{"compound": "Y3Cu2In4", "space_group": "C2/m", "method": "r2SCAN", "DOS at E_F [per eV per atom]": 0.50}
{"compound": "Cr3RuIr4", "space_group": "Pmma", "method": "r2SCAN", "DOS at E_F [per eV per atom]": 0.69}
{"compound": "SrIrGa", "space_group": "P4/nmm", "method": "r2SCAN", "DOS at E_F [per eV per atom]": 0.12}
{"compound": "GdTcSi", "space_group": "P4/nmm", "method": "r2SCAN", "DOS at E_F [per eV per atom]": 0.51}
{"compound": "Pd3Zn2Al2", "space_group": "R-3m", "method": "r2SCAN", "DOS at E_F [per eV per atom]": 0.24}
{"compound": "Mg4Pt5Ga", "space_group": "P4/mmm", "method": "r2SCAN", "DOS at E_F [per eV per atom]": 0.27}
{"compound": "CoPtGe", "space_group": "P2_1/m", "method": "r2SCAN", "DOS at E_F [per eV per atom]": 0.46}
{"compound": "Ti3TaAl2", "space_group": "P-3m1", "method": "r2SCAN", "DOS at E_F [per eV per atom]": 1.05}
{"compound": "MgMn2Pt3", "space_group": "P4/mmm", "method": "r2SCAN", "DOS at E_F [per eV per atom]": 0.22}
{"compound": "CaLaRh2As2", "space_group": "Imm2", "method": "r2SCAN", "DOS at E_F [per eV per atom]": 0.56}
{"compound": "Zr6MnGa2", "space_group": "P-62m", "method": "r2SCAN", "DOS at E_F [per eV per atom]": 1.04}
{"compound": "Zr3SnC", "space_group": "Cmcm", "method": "r2SCAN", "DOS at E_F [per eV per atom]": 0.48}
{"compound": "hcp Hf", "method": "r2SCAN", "DOS at E_F [per eV per atom]": 0.62}
{"compound": "YTiSn", "space_group": "P4/nmm", "method": "r2SCAN", "DOS at E_F [per eV per atom]": 0.40}
{"compound": "SrAg2P2", "space_group": "I4/mmm", "method": "r2SCAN", "DOS at E_F [per eV per atom]": 0.30}
{"compound": "V3NiP4", "space_group": "Pm", "method": "r2SCAN", "DOS at E_F [per eV per atom]": 0.34}
{"compound": "Sr2Cu6Ge2P3", "space_group": "I4/mmm", "method": "r2SCAN", "DOS at E_F [per eV per atom]": 0.24}
{"compound": "Mg3PtAu", "space_group": "Fmmm", "method": "r2SCAN", "DOS at E_F [per eV per atom]": 0.34}
{"compound": "Co2Ni", "space_group": "Pnma", "method": "r2SCAN", "DOS at E_F [per eV per atom]": 0.84}
{"compound": "ScFe5Al7", "space_group": "Imm2", "method": "r2SCAN", "DOS at E_F [per eV per atom]": 0.35}
{"compound": "Cu2Au3Zn4", "space_group": "C2/m", "method": "r2SCAN", "DOS at E_F [per eV per atom]": 0.28}
{"compound": "LaYPd6", "space_group": "P4/mmm", "method": "r2SCAN", "DOS at E_F [per eV per atom]": 0.25}
{"compound": "IrPtGe", "space_group": "F-43m", "method": "r2SCAN", "DOS at E_F [per eV per atom]": 0.30}
{"compound": "PrCuSn2", "space_group": "Cmcm", "method": "r2SCAN", "DOS at E_F [per eV per atom]": 0.19}